| Compound | Symmetry | Case | Theory | Remark | γ (relative to bulk and molecular H$_{2}$) [J/m2] |
|---|---|---|---|---|---|
| SiGe | R$\bar{3}$m | (0001) facet, H-capped slab of thickness 6.5 Å | r2SCAN | doubtful: it includes the strain energy of another functional's geometry | 0.279 |